Computed values

Compound & Symmetry & System & Functional & Result \\
\hline
Ni$_{3}$Si & Pm$\bar{3}$m & migration of the O interstitial, rate-limiting transition state for 3D diffusion, O with 4 Ni and 2 Si neighbors & r2SCAN & vibrational energy ħω of O in the fixed host (lower of two modes across the path) 47 meV; vibrational energy ħω of O in the fixed host (higher of two modes across the path) 47 meV \\
Pd$_{2}$Si & P$\bar{6}$2m & oxygen trapped by the silicon vacancy, the lowest of the inequivalent Si sites, O next to 1 Si, host Si displaced off the lattice sites & r2SCAN & vibrational energy ħω of O in the fixed host (lowest of three modes) 20 meV; vibrational energy ħω of O in the fixed host (middle of three modes) 20 meV; vibrational energy ħω of O in the fixed host (highest of three modes) 72 meV \\
RhSi & Pnma & O$_\text{i}$ defect, most favorable position, O surrounded by 3 Si and 1 Rh atoms & r2SCAN & vibrational energy ħω of O in the fixed host (lowest of three modes) 44 meV; vibrational energy ħω of O in the fixed host (middle of three modes) 52 meV; vibrational energy ħω of O in the fixed host (highest of three modes) 78 meV \\
CoSi & P213 & O trapped at a vacancy of Si, O next to 1 Si and 3 Co & r2SCAN & vibrational energy ħω of O in the fixed host (lowest of three modes) 50 meV; vibrational energy ħω of O in the fixed host (middle of three modes) 64 meV; vibrational energy ħω of O in the fixed host (highest of three modes) 67 meV \\
W & Pm$\bar{3}$n & O bound to a monovacancy, energetically most favorable W site, O adjacent to 4 W & r2SCAN & vibrational energy ħω of O in the fixed host (lowest of three modes) 45 meV; vibrational energy ħω of O in the fixed host (middle of three modes) 45 meV; vibrational energy ħω of O in the fixed host (highest of three modes) 56 meV \\
RuAl & Pm-3m & O trapped at a vacancy of Al, O next to 2 Al and 2 Ru, one Ru atom moved from its own site to a site of Al & r2SCAN & vibrational energy ħω of O in the fixed host (lowest of three modes) 34 meV; vibrational energy ħω of O in the fixed host (middle of three modes) 41 meV; vibrational energy ħω of O in the fixed host (highest of three modes) 64 meV \\
B$_{2}$Ti & P6/mmm & O$_\text{i}$ defect, lowest-energy site, O coordinated by 1 B & r2SCAN & vibrational energy ħω of O in the fixed host (lowest of three modes) 83 meV; vibrational energy ħω of O in the fixed host (middle of three modes) 83 meV; vibrational energy ħω of O in the fixed host (highest of three modes) 96 meV \\
Ni$_{2}$Si & Pnma & oxygen trapped by the nickel vacancy, lowest-energy Ni site, O coordinated by 2 Si and 2 Ni & r2SCAN & vibrational energy ħω of O in the fixed host (lowest of three modes) 29 meV; vibrational energy ħω of O in the fixed host (middle of three modes) 34 meV; vibrational energy ħω of O in the fixed host (highest of three modes) 86 meV \\
AlN$_{2}$Ti & I4$_{1}$/amd & O$_\text{i}$ defect, most stable site, O takes a site of N and pushes that atom out, O next to 2 Al and 3 Ti and 1 N, host N displaced off the lattice sites & r2SCAN & vibrational energy ħω of O in the fixed host (lowest of three modes) 52 meV; vibrational energy ħω of O in the fixed host (middle of three modes) 55 meV; vibrational energy ħω of O in the fixed host (highest of three modes) 69 meV \\